Simulation summary

Task: estimate the r²SCAN result for SnGa₂ZnCs₄Te₈ (space group #9).
Answer: net magnetization 0.00 Bohr magnetons per atom

Task: estimate the r²SCAN result for Cu₃Sc₃Sb₄ (space group #220).
Answer: net magnetization 0.00 Bohr magnetons per atom

Q: What does r2SCAN+rVV10 give for Ga2SnSe3 (space group R3m)?
A: The net magnetization is 0.00 Bohr magnetons per atom.

Q: What does r²SCAN give for ZnCN2 (space group Cmc21)?
A: The net magnetization is 0.00 Bohr magnetons per atom.